Simulation summary

aqueous [MnCl(OH)(H2O)4], octahedral, sextet / B3LYP-D4/C-PCM with no outer waters (remark: a structure keeps a stray imaginary mode) / highest harmonic wavenumber 3831 cm-1
monoclinic ZrO2 (space group P21/c), Re on Zr's site, net spin 1 μB at charge -4 and 0 μB at charge -5 / r²SCAN + one-dimensional multiphonon theory with HSE06 coupling (remark: one charge is never the lowest (negative U); the repulsion is overstated; such values missed their lab check badly, and real capture can be far faster) / direct multiphonon capture cross-section at 300 K (electron capture at charge -4) 4.4e-23 cm²
gas-phase ion-pair formation e⁻ + HfF4(NCMe) → HfF4⁻ + MeCN⁺ + e⁻, NCMe: acetonitrile / PBE0-D3(BJ)//ωB97X-D3(BJ) (remark: not checked against measurements) / thermochemical threshold energy at 0 K 12.16 eV
Rh (metallic rhodium) (space group Fm-3m), bismuth on the rhodium sublattice at the γus configuration for (111) slip by 1/6[11-2] / RPBE on r²SCAN geometries (remark: not checked against measurements) / segregation energy (on the site nearest the fault plane, negative if bound) -0.262 eV
gas-phase dissociative ionization e⁻ + 4-FC6H4NH2 → C6H5FN⁺ (SMILES [NH]c1ccc(F)cc1) + H + 2 e⁻, parent molecule: 4-fluoroaniline / r²SCAN-D4//ωB97X-D3(BJ) / thermochemical threshold energy at 0 K 11.64 eV
w-GaN with 4.17% P on the anion sublattice, Ga48P2N46 supercell, cell relaxed to zero stress, no domain walls / DFT (PBEsol) (remark: not checked against measurements) / piezoelectric constant e33 0.72 C/m² / piezoelectric constant e31 -0.39 C/m² / piezoelectric constant e15 -0.27 C/m² / piezoelectric constant e31,f of a clamped film -0.56 C/m²
gas-phase dissociative electron attachment e⁻ + AgMe → Ag + CH3⁻ / B2GP-PLYP-D3(BJ)//ωB97X-D3(BJ) (remark: not checked against measurements) / thermochemical threshold energy at 0 K 1.83 eV
interstitial H near the interface of SiO2 on Si0.75Ge0.25(001) strained to Si, 6.8 Å into the Si0.75Ge0.25 from interface 2, bonded to 1 Ge + 1 Si at charge +1, bonded to 1 Si at charge -1 / HSE06 hybrid DFT (remark: one site in one model) / net spin moment (charge state +1) 0.00 μB / length of the H atom's shortest bond, to Si (charge state +1) 1.562 Å / intrinsic atomic orbital (IAO) charge of the H atom (charge state +1) -0.12 e